Computed values

compound & symmetry & functional & total magnetic moment per atom [μB per atom] \\
\hline
Zn(NO3)2 & I-42d, #122 & r2SCAN+U+rVV10 & 0.00 \\
RbAuTi2Nb2O10 & P21/m, #11 & DFT (r2SCAN) & 0.00 \\
LiSr2SiCl & P63/mmc, #194 & r2SCAN+rVV10 & 0.00 \\
TaAlGe & Cmcm, #63 & DFT (r2SCAN) & 0.00 \\